Computed values

Within LAK, Al2As3N3Sb4 (P3m1, trigonal) is found to have a DOS within ~0.4 eV of E_F of 0.341 states/eV per atom.
Within LDA, TaSe2 (tantalum diselenide) (C2/m, monoclinic) is found to have a DOS within ~0.4 eV of E_F of 0.401 states/eV per atom.
Within LDA, WHfV2O8 (Cmmm) is found to have a DOS within ~0.4 eV of E_F of 0.558 states/eV per atom, a spin polarization P close to the Fermi level of 48.79 % and a largest on-site spin moment of 1.340 Bohr magnetons.
the bismuth selenide Bi2Se (P-3m1, trigonal) was studied in PBE+D3, where its DOS within ~0.4 eV of E_F equals 0.421 states/eV per atom.
Within LDA, Nb3AsP2 (Cm) (remark: doubtful: the average over energy may be far from the value at the Fermi level itself, and can even change the other way) is found to have a DOS within ~0.4 eV of E_F of 0.301 states/eV per atom.
Within r2SCAN+SOC, Ti8Mo4CN3 (P-3m1) (at 8 GPa) is found to have a DOS within ~0.4 eV of E_F of 0.797 states/eV per atom.
the cesium vanadium chromium fluoride Cs3V2CrF12 (Amm2, orthorhombic) was studied in PBEsol, where its DOS within ~0.4 eV of E_F equals 0.353 states/eV per atom, its spin polarization P close to the Fermi level equals 100 % and its largest on-site spin moment equals 2.358 Bohr magnetons.
MnFeNi2 (Pmmm) (+2.25% shear strain between [001] and [010]) was studied in PBEsol, where its DOS within ~0.4 eV of E_F equals 0.964 states/eV per atom, its largest on-site spin moment equals 2.842 Bohr magnetons, its total energy per atom referenced to zero strain equals 2.682 meV atom⁻¹ and its τ equals 3.514 GPa.